DFT results

With DFT-r2SCAN, we obtain for Cd substituting for Ga in Ru3FeGa2 in P4/mmm (1 in 8) a density of states within about 0.4 eV of the Fermi level of 0.812 states/eV per atom, a spin polarisation near the Fermi level of -3.90 %, a net spin moment of the cell of 1.23 μB and a largest spin moment on one atom of 3.124 μB.

With PBEsol+DMFT, we obtain for NbCs2Br2I4(110) in C2/m (6.8 Å slab) a computed band gap of 0.0 eV.

With WC, we obtain for a neutral Pt-on-La antisite defect (Pt(La)) in In3Pt2La3 in P-62m (relative to the pure elements, supercell of 24 atoms) (remark: doubtful: it includes the strain energy of another functional's geometry) a defect formation energy of 2.5 eV.

Calculations on Sr2GeN2(110) in Cmce (9.7 Å slab) with N12-SX yield a computed smallest direct gap of 1.092 eV.

Calculations on a neutral Xe interstitial defect (Xe(i)) in CsSrBr3 (cesium strontium bromide) in R-3 (relative to the pure elements, supercell of 30 atoms) with r2SCAN+D3(BJ) (remark: doubtful: it includes the strain energy of another functional's geometry) yield a defect formation energy of 0.3 eV.

Calculations on the (010) surface of Cu2CdGeSSe3 in Cm (12.0 Å film) with BEEF-vdW yield an ionization potential of 5.6 eV.

Calculations on Al substituting for Ge in MgPt7Ge2Bi2 in Fmmm (1 in 4) with DFT-r2SCAN yield a density of states within about 0.4 eV of the Fermi level of 0.504 states/eV per atom.

With WC, we obtain for NiCu2Ti5 in I4/mmm (remark: doubtful: it includes the strain energy of another functional's geometry) an energy of mixing from Ti5Ni3 and Ti5Cu3 in the Im-3m structure of 5.967 meV/atom.

With DFT-PBEsol, we obtain for ordered Cd0.5Zn0.5S0.5Se0.5(100) in Pmn21 (4.0 Å slab) a surface energy of 0.3 J/m².

With DFT-r2SCAN, we obtain for BaSrCa2Zr2Ti2O12 in R3m a volume of 13 Å³ per atom.

With r2SCAN-L, we obtain for a neutral Y-on-Al antisite defect (Y(Al)) in AlScYMg in F-43m (relative to the pure elements, supercell of 32 atoms) (remark: doubtful: it includes the strain energy of another functional's geometry) a defect formation energy of 2.5 eV.

Calculations on half-Heusler NiErSb(110) (6.6 Å slab) with DFT-PBEsol yield a surface energy of 1.3 J/m².

Calculations on CrHf2B6(10-10) in P6/mmm (13.8 Å slab) with DFT-PBEsol yield a surface energy of 3.3 J/m².

With r2SCAN+SOC, we obtain for AgLaMg2 in F-43m a density of states within about 0.4 eV of the Fermi level of 0.581 states/eV per atom.

Calculations on AlPtCoMn(110) in F-43m (4.2 Å slab) with PBEsol+DMFT yield a computed band gap of 0.0 eV.

With HSEsol, we obtain for a sheet of Bi2SSeI2 in Pm (2 layers) (remark: doubtful) an electron affinity of 4.5 eV.

Calculations on ordered Ba0.5Sr0.5Al2S4 in C222 with vdW-DF2 yield a mean electron mass of 0.34 electron masses.

Calculations on a neutral H interstitial defect (H(i)) in α-cristobalite germanium dioxide (oxygen-rich, 24 atoms/cell) with DFT-HSE06 (remark: doubtful: it includes the strain energy of another functional's geometry) yield a defect formation energy of 2.2 eV.

Calculations on Pd2Nb3(101) in I4/mmm (5.5 Å slab) with DFT-HSE06 yield a computed band gap of 0.0 eV.

Calculations on ordered Al0.125In0.125Ga0.75Te0.75Se0.25 in Cm with OFR2 yield a hole mass (harmonic mean over directions) of 0.214 m_e.

Calculations on Sn3Mg2Pb3S8 in Cm with DFT-r2SCAN (remark: doubtful: it includes the strain energy of another functional's geometry) yield an energy of formation of -0.8 eV per atom.

With N12, we obtain for Fe substituting for Co (next to 6 Al, 2 Co and 4 Ta) in Ta2Co3Al3 in P-4m2 (1 in 12) (remark: doubtful: it includes the strain energy of another functional's geometry) a substitution energy of 0.2 eV.

Calculations on Au substituting for Ru in Ba2RuIrGa6 in Fm-3m (1 in 4) with DFT (LDA) yield a density of states within about 0.4 eV of the Fermi level of 0.387 states/eV per atom.

With DFT-PBEsol, we obtain for ordered RbTl2Ta0.5Nb0.5Se4 in P-42m a hole mass (harmonic mean over directions) of 0.519 m_e, a highest zone-centre vibration of the computed cell of 315.9 cm⁻¹ and a median energy of the optical transitions of 4.096 eV.